Computed values

When Sb substituting for Ni in La2NiRuO6 [P21/c] (1 in 4) is calculated with BEEF-vdW (remark: doubtful: it includes the strain energy of another functional's geometry), the energy of substitution is 0.17 eV. We ran DFT-r2SCAN on C on the Ge site in GeSi$_5$ [Amm2, No. 38] (substituted fraction x = 1/12) and found that its energy of substitution is 1.44 eV. When Cr on the Nb site in trigonal NbLiO$_3$ (substituted fraction x = 1/8) is calculated with DFT-PBEsol, the energy of substitution is 4.32 eV. When Lu substituting for Sc (next to 4 As and 2 Se) in Sc5As2Se2 [Cmce] (1 in 20) is calculated with DFT-PBEsol, the energy of substitution is 0.46 eV. We ran LAK on Sb on the Sn site (site 1 of 2) in ordered Sn$_{0.5}$Ge$_{0.5}$ [P$\bar{4}$m2, No. 115] (substituted fraction x = 1/16) (remark: doubtful: it includes the strain energy of another functional's geometry) and found that its energy of substitution is 0.17 eV. We ran DFT-HSE06 on Os on the Fe site (site 1 of 5) in Fe$_{11}$Si [C2/m, No. 12] (substituted fraction x = 1/33) (remark: doubtful: it includes the strain energy of another functional's geometry) and found that its energy of substitution is 0.14 eV. We ran DFT-r2SCAN on P on the As site (site 2 of 2) in ordered InAs$_{0.75}$Sb$_{0.25}$ [I$\bar{4}$2m, No. 121] (substituted fraction x = 1/12) and found that its energy of substitution is 0.13 eV. When B on the C site (next to 6 Ti) in Ti$_2$WZr$_2$C$_5$ [R$\bar{3}$m, No. 166] (substituted fraction x = 1/20) is calculated with r2SCAN+SOC (remark: doubtful: it includes the strain energy of another functional's geometry), the energy of substitution is 1.11 eV. When Nb substituting for Al in AlB2 [P-3m1] (1 in 18) is calculated with r2SCAN+SOC, the energy of substitution is -1.84 eV. We ran r2SCAN+D3(BJ)-ATM on In on the Ga site (site 4 of 4) in Al$_3$Ga$_4$N$_7$ [Cm, No. 8] (substituted fraction x = 1/8) and found that its energy of substitution is 1.58 eV. We ran DFT (LDA) on Pb on the Sn site (3-fold site) in Sn$_3$Co$_2$Y$_3$ [P$\bar{1}$, No. 2] (substituted fraction x = 1/12) (remark: doubtful: it includes the strain energy of another functional's geometry) and found that its energy of substitution is 0.58 eV. We ran DFT-HSE06 on Cd on the Zn site (site 4 of 4) in Zn$_2$MgO$_3$ [Pm, No. 6] (substituted fraction x = 1/16) (remark: doubtful: it includes the strain energy of another functional's geometry) and found that its energy of substitution is 1.24 eV. When Ru on the Co site in PtCoFe$_6$ [Pmmm, No. 47] (substituted fraction x = 1/4) is calculated with DFT-PBEsol, the energy of substitution is 0.67 eV. When Co on the Ni site (14-fold site) in Ni$_2$Ge [P6$_3$/mmc, No. 194] (substituted fraction x = 1/24) is calculated with BLYP (remark: doubtful: it includes the strain energy of another functional's geometry), the energy of substitution is 0.29 eV. We ran PET-OMat-S (machine-learned potential) on Bi on the Sb site in LaBa$_2$SbO$_6$ [C2/m, No. 12] (substituted fraction x = 1/4) and found that its energy of substitution is 2.49 eV. When Co on the Fe site in Ir$_7$Fe [I4/mmm, No. 139] (substituted fraction x = 1/4) is calculated with DFT-HSE06 (remark: doubtful: it includes the strain energy of another functional's geometry), the energy of substitution is 0.35 eV.